First-principles data

amorphous InGaZnO4 (cooled at 270 K/ps), O atom (bonded to 3 In; 3.84 Å from the defect) at interstitial H (charge +1; as a hydroxyl; nearest metals Ga at 2.3 Å, In at 2.5 Å, Ga at 2.5 Å, Zn at 2.6 Å and Ga at 2.7 Å) by HSE06 on r2SCAN geometries (remark: such values missed their lab check; a learned potential made the glass) => ¹⁷O quadrupolar coupling constant C_Q 4.74 MHz
surface-hydroxylated α-Al2O3(0001) with bridge-bonded OH at an areal density of 15.3 nm⁻², band of the bend of OH bonded to two Al (3 modes per cell) at the reacting site after the step O-H* + SiCl4 → O-SiCl3* + HCl, 1.4 nm² cell by r2SCAN+rVV10 (remark: such values missed their lab check in r2SCAN+rVV10; the product may have lower forms; less sure, as it couples to atoms that were held) => mean harmonic wavenumber weighted by IR intensity 859 1/cm, ω_harm (D in place of H) 687 1/cm
Ti2N in P4_2/mnm, no. 136, titanium-site ruthenium (Ru_Ti) by PBEsol on r2SCAN geometries (remark: not checked against measurements) => solution energy of Ru relative to bulk Ru and bulk Ti 1.94 eV
gas-phase reaction W(OMe)5 → W(OMe)4 + OMe by a collision-limit estimate on ωB97M(2)//PBE0-D3(BJ) (remark: not checked against measurements) => log₁₀ of the upper-bound high-pressure-limit rate coefficient in s⁻¹ at 200 °C -15.9, log₁₀ of the upper-bound high-pressure-limit rate coefficient in s⁻¹ at 300 °C -9.9, log₁₀ of the upper-bound high-pressure-limit rate coefficient in s⁻¹ at 400 °C -5.7
beta-Ga2O3 in C2/m, no. 12, silicon-vacancy pair (Si_Ga–V_Ga), charge -1, spin 1/2, on the Ga site with 4 O at a mean 1.84 Å and the Ga site with 4 O at a mean 1.84 Å, about Cs symmetry, nucleus: O with 4 Ga at 1.87 to 2.12 Å, 2.56 Å from the atom with the most spin, mean of 2 alike by HSE06 (remark: this charge is never the stable one) => isotropic part of the ¹⁷O hyperfine tensor -7.11 MHz, ¹⁷O dipolar hyperfine coupling T (A∥ = a_iso + 2T) -7.46 MHz, CQ(¹⁷O) -2.30 MHz, nuclear quadrupole coupling asymmetry η 0.17, Voronoi spin population of the atom 0.039 electrons, local s-channel spin population (PAW-sphere projection) 0.001 electrons
Kr + Pb system (two neutral atoms in free space), lowest electronic state found, relative to the separate atoms by scalar-relativistic Hartree-Fock (remark: not checked against measurements; lacks spin-orbit coupling, which matters here) => energy relative to the separated atoms at R = 1.8 Å 14.82 eV, energy relative to the separated atoms at R = 2 Å 7.630 eV, energy relative to the separated atoms at R = 2.2 Å 3.959 eV, energy relative to the separated atoms at R = 2.4 Å 2.058 eV, energy relative to the separated atoms at R = 2.6 Å 1.067 eV, energy relative to the separated atoms at R = 2.8 Å 0.549 eV
In-Zn-O in the amorphous phase (In:Zn at. ratio 1:3), In atom (bonded to 5 O at 2.08 to 2.21 Å), defect-free, quenched sample 3 by r2SCAN (remark: such values missed their lab check, which had only other elements; a learned potential made the glass; the sign means little, as η is near 1) => QCC C_Q for In-115 153 MHz, asymmetry parameter of the nuclear quadrupole interaction 0.99
H-terminated Si(100)-(2×1), one H per dimer atom, etch step H2O2(g) → H2O (near the surface, with no covalent bond to it) + O (on a further Si and a further Si), with the surface's Si-Si parted (the first reaction of H2O2 near the Si-Ge back bond of (*Ge)2(*SiH)SiH; Ge in place of two of the site's Si neighbours), 1.18 nm² cell by rev-vdW-DF2//r2SCAN+rVV10 (remark: not checked against measurements) => reactant adsorption energy before reaction (negative means binding) -0.26 eV, reaction energy with the separated reactants as the zero of energy -4.65 eV
otherwise H-covered Si(001)-2×1, reaction Br* + H* → HBr(g) (recombinative desorption) at neighbouring atoms of two dimers in one row (Si-Br and Ge-H), 2.36 nm² cell by r2SCAN+rVV10 => ΔE_ZPE of the reaction, with the products at infinite separation -0.08 eV
Cu in Fm-3m, no. 225, decohesion at a (111) layer of iridium atoms substituting for copper, 4.52 Ir per nm² or 1 per 4 primitive cells of the plane, neutral cell, cut between atomic planes 2.06 Å apart by r2SCAN => unrelaxed W_sep at large separation 3.367 J/m^2
cuprite (Cu2O), copper-site nickel (Ni_Cu) by r2SCAN with HSE06 band edges (remark: such peaks were too low in GaN; this method missed its lab check on levels) => peak photon energy emitted if hole capture by the -1 charge state is radiative 1.61 eV
amorphous InGaZnO_x (In/Ga/Zn molar ratio 10/1/1), O atom (bonded to 3 In and 1 Ga at 1.86 to 2.37 Å), defect-free, quenched sample 3 by LAK on r2SCAN geometries (remark: such values missed their lab check; a learned potential made the glass) => ¹⁷O quadrupolar coupling constant C_Q -2.94 MHz
rutile TiO2 with 1 Sn for Ti in 16 formula units, stress-free by LDA (remark: not checked against measurements) => ΔE relative to 0.937 TiO2 (rutile) + 0.063 SnO2 (rutile) 23.2 meV per formula unit
Er-substituted AlN in the layered hexagonal phase, kept flat, with Er at 41.7% cation-site occupancy, stress-free, one quasi-random Al28Er20N48 cell by r2SCAN+rVV10 (remark: the same calculation in HSE06 missed its lab check; 4f levels left out) => calculated Eg (counting any defect levels) 1.70 eV
CH2 on S's site in free-standing monolayer 2H-WS2 by HSE06 (remark: such sites, shapes and spins missed their lab check) => net spin magnetic moment (q = 0) 0.0 μ_B
the reaction SiH4* + Cl* → SiH3* + HCl* on Si-terminated NiSi2(111) by RPBE//rev-vdW-DF2 (remark: only an estimate, as no saddle converged) => activation energy Ea (reference: reactants adsorbed separately) 1.56 eV
decomposition of surface-bound Rh(C2H5)(CO)2 to surface-bound Rh(C2H4)(CO)2 and hydrogen adatom on Rh(111) by harmonic transition-state theory on optB88-vdW//rev-vdW-DF2 (remark: the same calculation in rev-vdW-DF2 missed its lab check on barriers; further bonds break past the saddle) => decadic logarithm of the forward rate coefficient in s⁻¹ at 200 °C 10.5, decadic logarithm of the forward rate coefficient in s⁻¹ at 300 °C 11.1, decadic logarithm of the forward rate coefficient in s⁻¹ at 400 °C 11.5, log10 of the reverse rate coefficient in s⁻¹ per surface site at 300 °C, for unit coverages of the reacting species 6.9
wurtzite BeO, hydrogen in an interstitial position (H_i), charge -1, no free-carrier scattering, 1e20 defects/cm³, 300 K, relaxation-time approximation by HSE06 (partly with r2SCAN force constants) + T-matrix and Boltzmann transport (remark: the same calculation in r2SCAN missed its lab check on dopants that give free carriers; the defect's scattering is probably a little low) => upper cutoff frequency for 50% of the cumulative phonon thermal conductivity 7.3 THz, mean free path below which phonons carry 50% of the heat 81 nm
the reaction SiH2F* → SiHF* + H* on Si-terminated Mo5Si3(110) by rev-vdW-DF2 (remark: this method missed its lab check; the barrier may be too low, as DFT didn't follow the whole path) => activation barrier relative to the adsorbed reactant 0.65 eV
formation of TaNBr2* and HBr* from TaNBr3* and H* on the nitrogen-terminated (10-11) facet of ε-TaN by harmonic transition-state theory on optB88-vdW//rev-vdW-DF2 (remark: the same calculation in rev-vdW-DF2 missed its lab check on barriers; only an estimate, as no saddle converged) => log10 of the forward rate constant in s⁻¹ at 200 °C, per site at unit coverages -12.0, log10 of the forward rate constant in s⁻¹ at 300 °C, per site at unit coverages -7.5, log10 of the forward rate constant in s⁻¹ at 400 °C, per site at unit coverages -4.3, log10 of the reverse rate coefficient in s⁻¹ per surface site at 300 °C, for unit coverages of the reacting species 10.0
Ge(100)-(2×1), with one H on each dimer atom, reaction Ge-H* + BCl3 → Ge-BCl2* + HCl (ligand exchange on a hydrogen-ended surface), 1.28 nm² cell by transition-state theory on r2SCAN+rVV10 (remark: not checked against measurements) => log₁₀ of the rate of crossing the barrier from the gas, per free site, in s⁻¹, at p = 1 Torr and T = 100 °C -12.4, log₁₀ of the rate of crossing the barrier from the gas, per free site, in s⁻¹, at p = 1 Torr and T = 200 °C -9.3, log₁₀ of the rate of crossing the barrier from the gas, per free site, in s⁻¹, at p = 1 Torr and T = 300 °C -7.3, log₁₀ of the rate of crossing the barrier from the gas, per free site, in s⁻¹, at p = 1 Torr and T = 400 °C -5.8, log k (base 10, s⁻¹) referenced to the adsorbed state, T = 100 °C -4.4, log k (base 10, s⁻¹) referenced to the adsorbed state, T = 200 °C -0.7
Pca2₁ HfO2 with Al on 3.12% and V on 3.12% of the cation sites, stress-free, one quasi-random Hf30AlVO64 cell by r2SCAN+rVV10 => theoretical density 10.159 g/cm^3, effective frequency of the polar lattice vibrations 289 1/cm
clean W(110) surface, reaction HfCp(NMe2)3 → C11H22HfN3* + H* (by C-H scission; HfCp(NMe2)3 = (cyclopentadienyl)tris(dimethylamido)hafnium) at a full inhibitor layer of butyl(dimethylamino)dimethylsilane (bound by SiMe2(nBu)(NMe2) → SiC8H20N* + ½ H2; 2.0 per nm²), 1.48 nm² cell by r2SCAN+rVV10 => q_Bader of the reacting W atom at the transition state 0.09 e, q_Bader of the reacting C atom at the transition state 0.51 e, q_Bader of the reacting H atom at the transition state -0.35 e
clean Mo(110) surface, surface Mo atom (bonded to 10 Mo, and to 3 C of the adsorbate; 0.1 Å above the adsorbate-free surface's top heavy atom) beside intact adsorbed thiophene, coverage 0.89 per nm² by PBEsol ΔSCF on r2SCAN+rVV10 geometries (remark: its lab check passed, but had no case like this; at best metastable, as a reacted form is lower) => Mo 3d5/2 core-electron binding energy (CEBE) from EF on a scale anchored to one measured line 227.80 eV, binding energy offset of the molybdenum 3d5/2 photoemission peak from the substrate's own peak -0.10 eV
EtOH adsorbed on fluorinated rutile TiO2(110), with 5.2 terminal F and 5.2 bridging F per nm², coverage 0.87 per nm², intact by r2SCAN+rVV10 (remark: the surface is metastable, as it has a lower form) => surface preparation energy (distortion to the adsorption geometry) 1.00 eV, deformation energy of the adsorbate 0.05 eV, adsorbate-surface interaction energy relative to the deformed fragments -1.73 eV, non-local dispersion part of the adsorption energy -0.30 eV
amorphous In-Ga-Zn oxide (In:Ga:Zn = 1:2:1), O atom (bonded to 2 In and 1 Ga; 2.89 Å from the defect) at interstitial H (charge +1; as a hydroxyl; nearest metals In at 2.5 Å, Ga at 2.5 Å, In at 2.6 Å, Ga at 3.0 Å and Ga at 3.0 Å) by r2SCAN (remark: not checked against measurements; a learned potential made the glass; includes a lasting rearrangement of the glass; without the cell's charged background, about 0.2 eV higher per unit of positive charge; with the core hole its sign may differ) => O 1s XPS binding energy shift (initial-state approximation) referenced to the mean of all O sites in the defect-free film -0.17 eV, initial-state contribution to the O 1s binding energy shift, referenced to the same atom with no defect present -0.05 eV
CH3O/Ru(0001) by RPBE//rev-vdW-DF2 (remark: the same calculation in rev-vdW-DF2 missed its lab check) => E_form (ref. CH4(g), H2O(g), H2(g)) 1.18 eV
SiMe3Cl adsorbed on fluorinated wurtzite ZnO(10-10), with 11.9 F per nm², coverage 0.75 per nm², reacted: split into SiC3H9 (on F) and Cl (on Zn), 1 Si-Cl bond opened by HSE06-D3//r2SCAN+rVV10 (remark: not checked against measurements; the surface is metastable, as it has a lower form; other products may be lower) => reactive adsorption energy from the gas (negative if exothermic) -1.49 eV
C in Fd-3m, no. 227, Ga solute atom at an C lattice site, coherent TB on (111),, charge 0, with its carrier, as in a heavily doped crystal by HSE06 on r2SCAN geometries (remark: not checked against measurements; the cell has little or no gap) => segregation energy at the site closest to the fault plane (negative = bound) -0.361 eV
B4 ZnO with 2.08 uncompensated O vacancies per 100 O sites, stress-free, Zn48O47 cell by r2SCAN+rVV10 => theoretical density 5.803 g/cm^3, ω_eff,⊥ of the polar phonons (⊥ c) 397 1/cm, effective polar-mode frequency along the c-axis 380 1/cm
Σ5 (210) twin boundary in B20 CoSi by r2SCAN (remark: not checked against measurements) => γGB 1.029 J/m^2, excess volume per unit interface area 0.17 Å
dissociation of adsorbed Mo(NH)Br into adsorbed Mo(NH) and Br on Mo/N-terminated β-Mo2N(001) by r2SCAN+rVV10//rev-vdW-DF2 (remark: the same calculation in rev-vdW-DF2 missed its lab check; the saddle has no imaginary mode on a rigid slab; the program warned about an electronic state) => activation barrier relative to the adsorbed reactant 0.82 eV